Calculated properties

Q: What does r²SCAN+rVV10 give for MnNiSeS [Pmm2, orthorhombic] (+2% [010] uniaxial strain, lateral dimensions fixed)?
A: The density of states within about 0.2 eV of the Fermi level is 0.513 states/eV per atom, the mean Fermi velocity is 3.241 10⁵ m/s, the energy relative to the unstrained cell is 3.322 meV/atom and the uniaxial stress, positive in tension is 3.183 GPa.

Task: estimate the rev-vdW-DF2 result for InAlS2 [I4/mcm, tetragonal].
Answer: density of states within about 0.2 eV of the Fermi level 0.078 states/eV per atom

Task: estimate the DFT (r2SCAN) result for CoPt4Ni3 [I4/mmm, tetragonal].
Answer: density of states within about 0.2 eV of the Fermi level 0.975 states/eV per atom, spin polarisation near the Fermi level -61.95 % and largest spin moment on one atom 2.205 μB

Q: What does BLYP give for SnNi4S4 [I-42m, tetragonal]?
A: The density of states within about 0.2 eV of the Fermi level is 0.777 states/eV per atom.

Task: estimate the SCAN result for YCrRh6 [P4/mmm, tetragonal].
Answer: density of states within about 0.2 eV of the Fermi level 0.784 states/eV per atom

Q: What does hybrid DFT (HSE06) give for MnCo2Tl3 [P4/mmm, tetragonal]?
A: The density of states within about 0.2 eV of the Fermi level is 0.319 states/eV per atom, the spin polarisation near the Fermi level is 4.00 % and the largest spin moment on one atom is 4.682 μB.

Q: What does mBEEF give for SrAuAl2Ge [I4mm] (at 1 GPa)?
A: The density of states within about 0.2 eV of the Fermi level is 0.249 states/eV per atom.

Task: estimate the PBEsol+D3(BJ) result for AuIn [Pnma, orthorhombic].
Answer: density of states within about 0.2 eV of the Fermi level 0.279 states/eV per atom